Tc$_2$Al [I4/mmm] was studied in DFT-r2SCAN, where its ratio of the second-greatest to the greatest of the three principal plasma energies equals 1, its share of sunlight that a flat surface absorbs equals 45 %, its transmittance of daylight through a film 10 nm thick equals 14 %, its plasmonic quality −ε1/ε2 at 350 nm equals 0.26, its reflectance at 350 nm equals 66 % and its contrast of the reflectance between polarisations at 350 nm equals 8 points.
Within DFT-r2SCAN, Fe7Ga [I4/mmm] is found to have a ratio of the second-greatest to the greatest of the three principal plasma energies of 1, a share of sunlight that a flat surface absorbs of 37 %, a transmittance of daylight through a film 10 nm thick of 27 %, a plasmonic quality −ε1/ε2 at 633 nm of 0.15, a reflectance at 633 nm of 53 % and a contrast of the reflectance between polarisations at 633 nm of 2 points.
Within r²SCAN+rVV10, Ta$_5$Sb$_4$ [I4/m] is found to have a ratio of the second-greatest to the greatest of the three principal plasma energies of 0.87, a share of sunlight that a flat surface absorbs of 46 %, a transmittance of daylight through a film 10 nm thick of 26 %, a plasmonic quality −ε1/ε2 at 633 nm of 0.00, a reflectance at 633 nm of 52 % and a contrast of the reflectance between polarisations at 633 nm of 5 points.
Within r²SCAN+rVV10, Hf$_5$ZnSb$_3$ [P6$_3$/mcm] is found to have a ratio of the second-greatest to the greatest of the three principal plasma energies of 0.87, a share of sunlight that a flat surface absorbs of 44 %, a transmittance of daylight through a film 10 nm thick of 23 %, a plasmonic quality −ε1/ε2 at 633 nm of 0.00, a reflectance at 633 nm of 55 % and a contrast of the reflectance between polarisations at 633 nm of 7 points.
BaMg$_6$Zn$_2$ [P4/mmm] was studied in DFT-r2SCAN, where its ratio of the second-greatest to the greatest of the three principal plasma energies equals 1, its share of sunlight that a flat surface absorbs equals 21 %, its plasmonic quality −ε1/ε2 at 1064 nm equals 0.72, its reflectance at 1064 nm equals 78 % and its contrast of the reflectance between polarisations at 1064 nm equals 2 points.
Fe2BiO [I41/amd] was studied in DFT-r2SCAN, where its ratio of the second-greatest to the greatest of the three principal plasma energies equals 1, its share of sunlight that a flat surface absorbs equals 41 %, its transmittance of daylight through a film 200 nm thick equals 0.00 %, its plasmonic quality −ε1/ε2 at 555 nm equals 0.11, its reflectance at 555 nm equals 57 % and its contrast of the reflectance between polarisations at 555 nm equals 1 points.
Sb$_8$S$_3$ [R$\bar{3}$m] was studied in r²SCAN+D4 (remark: only rough, in a semimetal), where its ratio of the second-greatest to the greatest of the three principal plasma energies equals 1.
BaPdGa [P213] was studied in DFT-r2SCAN, where its ratio of the second-greatest to the greatest of the three principal plasma energies equals 1, its share of sunlight that a flat surface absorbs equals 49 %, its transmittance of daylight through a film 10 nm thick equals 27 %, its plasmonic quality −ε1/ε2 at 633 nm equals 0.00, its reflectance at 633 nm equals 52 % and its contrast of the reflectance between polarisations at 633 nm equals 0 points.